Calculated properties

Calculations on the reaction O-H* + Hf(OiPr)4 → O-Hf(OiPr)3* + iPrOH (Hf(OiPr)4 = tetraisopropoxohafnium) at a full inhibitor layer of (dimethylamino)trimethylsilane (bound by SiMe3(NMe2) + H* → SiC3H9* + C2H7N; 2.5 per nm²), less one molecule per cell, on amorphous HfO₂ surface bearing 6.7 OH groups per nm² (A = 1.19 nm² per cell) with r²SCAN+rVV10 (remark: one patch of a glass that a learned potential made) yield a shortest of the 4 reacting H–O distances at the transition state of 0.97 Å, a longest of 4 reacting H–O distances in the TS geometry of 2.34 Å, a shorter forming-or-breaking Hf-O distance at the TS of 2.12 Å and a longer forming-or-breaking Hf-O distance at the TS of 2.14 Å.
Calculations on the reaction [C4H6O2]H* + RuO4 → [C4H6O2]ORuO2(OH)* at a full inhibitor layer of butanoic acid (bound by nPrCOOH → C4H7O2* + ½ H2; 6.3 per nm²), less one molecule per cell, on Ru(0001) (clean surface) (A = 1.57 nm² per cell) with r²SCAN+rVV10 (remark: an unconfirmed saddle) yield a dTS(H–O), reacting atoms of 1.07 Å, a dTS(C–O), reacting atoms of 2.24 Å and a dTS(C–H), reacting atoms of 1.59 Å.